NiMoAs (P-62m, no. 189) by r²SCAN → near-Fermi-level density of states (DOS, window half-width ≈ 0.4 eV) 0.677 states/eV per atom
D019 Ti3In (P63/mmc), Mn substituting for Ti, 1 in 18 by HSE06 (remark: doubtful: the cells may be in different spin or electronic states, so their differences needn't come from the stated change) → near-Fermi-level density of states (DOS, window half-width ≈ 0.4 eV) 0.441 states/eV per atom